Calculated properties

Formula; System; Theory; Remark; Bond dissociation energy (BDE) at 0 K [eV]
gas-phase dissociation TaCl5(thf) → TaCl4(thf) + Cl; thf: tetrahydrofuran; PBE0-D3(BJ)//ωB97X-D3(BJ); not checked against measurements; 3.70
reaction TeO2Br(g) → TeO2(g) + Br(g); -; B2GP-PLYP-D3(BJ)//ωB97X-D3(BJ); not checked against measurements; 0.51
the gas-phase dissociation WCp(CO)(NO) → W(CO)(NO) + Cp; -; B2GP-PLYP-D3(BJ)//ωB97X-D3(BJ); "not checked against measurements; the double hybrid and the other functionals disagree; a ground state's spin is unsure; spin-contaminated"; 5.96
the gas-phase dissociation SO(OH) → S(OH) + O; -; ωB97M-V//ωB97X-D3(BJ); not checked against measurements; 4.95
gas-phase dissociation Hf(tBu)(OMe)3 → Hf(OMe)3 + tBu; -; ωB97M-V//ωB97X-D3(BJ); not checked against measurements; 2.94
gas-phase dissociation HfEt(NMe2) → Hf(NMe2) + C2H5; -; PBE0-D3(BJ)//ωB97X-D3(BJ); "not checked against measurements; the spin-orbit correction may lower a closed shell slightly too much"; 2.72
reaction SnOCl2(g) → SnOCl(g) + Cl(g); -; CCSD(T)//ωB97X-D3(BJ); not checked against measurements; 2.94
the gas-phase dissociation AlMe2(iBu) → AlMe(iBu) + CH3; -; r²SCAN-D4//ωB97X-D3(BJ); not checked against measurements; 3.24